First-principles data

Within PET-OMAD-S (machine-learned potential), InGaSe$_{3}$ (010) (Cc, monoclinic) (11.9 Å thick film) is found to have a surface energy σ of 0.32 J/m².
Sc$_{3}$NiZn$_{2}$ (010) (Cmmm, orthorhombic) (13.7 Å thick film) was studied in r2SCAN, where its surface energy σ equals 1.45 J/m².
Within LDA, K2NiF4-type K$_{2}$CoF$_{4}$ (001) (13.0 Å thick film) is found to have a surface energy σ of 0.34 J/m².
TaAlB (100) (Cmcm, orthorhombic) (6.6 Å thick film) was studied in r2SCAN, where its surface energy σ equals 2.98 J/m².
SrCa$_{2}$Mg$_{2}$Ga$_{2}$ (11$\bar{2}$0) (R$\bar{3}$m, rhombohedral) (4.8 Å thick film) was studied in PBEsol, where its surface energy σ equals 0.67 J/m².
Within PBEsol, Yb$_{5}$Si$_{3}$ (10$\bar{1}$1) (P6$_{3}$/mcm, hexagonal) (11.9 Å thick film) is found to have a surface energy σ of 1.00 J/m².
Within r2SCAN+rVV10, TiV$_{4}$Cr (010) (C2/m, monoclinic) (4.1 Å thick film) is found to have a surface energy σ of 2.73 J/m².
MnGaSn (001) (I4/mmm, tetragonal) (12.2 Å thick film) was studied in PBEsol+SOC, where its surface energy σ equals 0.95 J/m².
Sc$_{2}$Au$_{4}$ZnGa (11$\bar{2}$0) (R$\bar{3}$m, rhombohedral) (6.9 Å thick film) was studied in PBEsol, where its surface energy σ equals 1.16 J/m².
Within r2SCAN+D3(BJ), Hg$_{2}$ZnO$_{3}$ (100) (Cmc2$_{1}$, orthorhombic) (10.5 Å thick film) is found to have a surface energy σ of 0.71 J/m².
Within SG4, RbLiWO$_{4}$ (100) (I$\bar{4}$, tetragonal) (8.6 Å thick film) (remark: doubtful: it includes the strain energy of another functional's geometry) is found to have a surface energy σ of 0.25 J/m².
Within MACE-MPA-0 (machine-learned potential), V$_{7}$Si (100) (I4/mmm, tetragonal) (10.5 Å thick film) is found to have a surface energy σ of 2.37 J/m².
Y$_{3}$NiSn$_{5}$ (10$\bar{1}$0) (P$\bar{6}$2m, hexagonal) (19.9 Å thick film) was studied in r2SCAN, where its surface energy σ equals 0.50 J/m².
BaCu$_{2}$GaS$_{4}$ (100) (I$\bar{4}$2m, tetragonal) (15.8 Å thick film) was studied in PBEsol (remark: doubtful: the cell's symmetry or starting geometry may have kept it from a lower structure), where its surface energy σ equals 0.37 J/m².
Within HSE06, LaCuNiGe$_{2}$ (100) (P4/nmm, tetragonal) (4.2 Å thick film) (remark: doubtful: it includes the strain energy of another functional's geometry) is found to have a surface energy σ of 1.25 J/m².
The (10-10) surface of RhPdAs (P-62m) (22.3 Å film) was studied in mBEEF (remark: doubtful: it includes the strain energy of another functional's geometry), where its surface energy σ equals 1.33 J/m².
La$_{3}$Au$_{4}$Sn$_{2}$ (010) (C2/m, monoclinic) (4.7 Å thick film) was studied in PET-OMat-S (machine-learned potential), where its surface energy σ equals 0.85 J/m².
The (001) surface of YbCoO3 (Pnma) (10.0 Å film) was studied in MACE-MPA-0+D3(BJ) (machine-learned potential), where its surface energy σ equals 1.72 J/m².
CaZn (110) (Pm$\bar{3}$m, cubic) (10.2 Å thick film) was studied in r2SCAN, where its surface energy σ equals 0.72 J/m².
The (101) surface of CuGa2Te4 (I-42m) (5.2 Å film) was studied in HSE06 (remark: doubtful: it includes the strain energy of another functional's geometry), where its surface energy σ equals 0.40 J/m².
Within r2SCAN-L, Hf$_{2}$WIrO$_{8}$ (100) (Cmm2, orthorhombic) (10.2 Å thick film) (remark: doubtful: it includes the strain energy of another functional's geometry) is found to have a surface energy σ of 1.83 J/m².
Within PBEsol, the (101) surface of HoCuAs2 (P4/nmm) (3.6 Å film) is found to have a surface energy σ of 1.04 J/m².
YTi$_{2}$Rh$_{3}$ (101) (P4/mmm, tetragonal) (8.8 Å thick film) was studied in r2SCAN, where its surface energy σ equals 2.07 J/m².
The (010) surface of Pb4SnSSe4 (C2/m) (4.3 Å film) was studied in HISS (remark: doubtful: it includes the strain energy of another functional's geometry), where its surface energy σ equals 0.17 J/m².
The (100) surface of YScIn2N4 (I-4m2) (9.4 Å film) was studied in PET-OMAD-S (machine-learned potential), where its surface energy σ equals 0.90 J/m².
Within WC, Ta$_{2}$W (001) (I4/mmm, tetragonal) (4.9 Å thick film) (remark: doubtful: it includes the strain energy of another functional's geometry) is found to have a surface energy σ of 2.94 J/m².
Sr$_{2}$Ag (101) (I4/mcm, tetragonal) (10.5 Å thick film) was studied in r2SCAN+SOC (remark: doubtful: it includes the strain energy of another functional's geometry), where its surface energy σ equals 0.45 J/m².
Within PET-OMat-S (machine-learned potential), TaRu$_{2}$ (001) (I4$_{1}$/amd, tetragonal) (12.0 Å thick film) is found to have a surface energy σ of 2.53 J/m².
Within r2SCAN, Hf$_{4}$NbC$_{2}$N$_{3}$ (010) (Cm, monoclinic) (9.0 Å thick film) is found to have a surface energy σ of 1.71 J/m².
WRhPt (110) (I4mm, tetragonal) (7.8 Å thick film) was studied in vdW-DF2 (remark: doubtful: it includes the strain energy of another functional's geometry), where its surface energy σ equals 1.92 J/m².
The (100) surface of Co4Ni3 (Immm) (6.1 Å film) was studied in vdW-DF2 (remark: doubtful: it includes the strain energy of another functional's geometry), where its surface energy σ equals 1.78 J/m².
Pd$_{5}$Au$_{2}$Zn$_{2}$ (010) (C2/m, monoclinic) (7.9 Å thick film) was studied in SG4 (remark: doubtful: it includes the strain energy of another functional's geometry), where its surface energy σ equals 1.65 J/m².